First-principles data

1. Ti5Te4 [I4/m, tetragonal], Cu_Ti (12-fold site), substituted fraction x = 1/15: r2SCAN meta-GGA D(E) averaged from about 0.4 eV below to about 0.4 eV above EF 0.788 states/eV per atom